Simulation summary

Crystal, Space group, Case, Theory, Remark, Result
AgPb3SiSe4Br3, P63, (11-20) slab, r2SCAN, -, surface energy 0.22 J/m²
Sc4TaGe3, I4/mcm, -, PBEsol, -, shear modulus 59 GPa; Young's modulus 150 GPa
Ti16Ru15Cu intermetallic, Fm-3m, dilute-limit Cu incorporation, r2SCAN, with the Cu on Ti, heat of solution of the dopant at saturation 0.41 eV
BaLa2O4 (barium lanthanum oxide), P21/m, (20-3) slab, r2SCAN, -, surface energy 0.49 J/m²
Se7S2, C2, (100) slab, r²SCAN+rVV10, -, surface energy 0.17 J/m²
RbTaNb2O8 (rubidium tantalum niobium oxide), Cmc21, -, r²SCAN+rVV10, -, computed band gap 3.26 eV
LiAu14Zn10In3 intermetallic, P1, temperature: 600, "PET-MAD, by classical dynamics", -, mean linear thermal expansion from 300 K to 600 K in dynamics under a universal potential 33.6 10⁻⁶/K
SrIrAl, P4/nmm, -, r²SCAN+rVV10, -, shear modulus 35 GPa; Young's modulus 84 GPa